{"compound": "1L-ZrNBr/1L-HfS3", "method": "r2SCAN+rVV10 with HSE06 band edges", "remark": "this method failed a lab check: barrier for holes", "valence band step from ZrNBr to HfS3 [eV]": 0.408}
{"compound": "Hf2Cu on InGaP2(001)", "method": "r2SCAN", "interface energy [J m⁻²]": -0.74}
{"compound": "GaAs/In0.0625Ga0.9375P grown on GaAs(001)", "method": "HSE06 with spin–orbit coupling", "conduction band step from GaAs to In0.0625Ga0.9375P [eV]": 0.075, "valence band step from In0.0625Ga0.9375P to GaAs [eV]": 0.290, "calculated band gap of GaAs [eV]": 1.304, "calculated band gap of In0.0625Ga0.9375P [eV]": 1.669}
{"compound": "Co(0001)/Ca-ended orthorhombic perovskite-type CaTiO3(010)", "method": "r2SCAN+rVV10", "remark": "this method failed a lab check: a work of adhesion's change between two substrates", "separation work [J m⁻²]": 1.06, "effective work of adhesion min(W_sep, 2γ_metal) [J m⁻²]": 1.06, "contact angle [degrees]": 126}
{"compound": "ScAl3(111) grown on Ba2HfS4(001)", "method": "r2SCAN+rVV10", "minimum distance across the interface d_min [Å]": 2.33, "interface dipole potential step ΔV [eV]": 1.64}
{"compound": "Mo(110) contact to monolayer BiOCl", "method": "r2SCAN+rVV10", "remark": "the sheet didn't stay whole", "work per unit area to rigidly separate the interface [J m⁻²]": 1.926, "monolayer–substrate separation [Å]": 2.336, "WF of the contact [eV]": 4.652, "vacuum level change (sheet-covered minus bare surface) [eV]": -0.186}
{"compound": "CuGaTe2(110) on top of GaSb(110)", "method": "r2SCAN+rVV10", "remark": "this method missed its lab check", "conduction band step from GaSb to CuGaTe2 [eV]": 0.21}
{"compound": "Ir(111) on CaTiO3(100) (orthorhombic perovskite structure)", "method": "r2SCAN+rVV10", "remark": "this method failed a lab check: a work of adhesion's change between two substrates", "separation work [J m⁻²]": 1.07, "effective work of adhesion min(W_sep, 2γ_metal) [J m⁻²]": 1.07, "contact angle [degrees]": 129}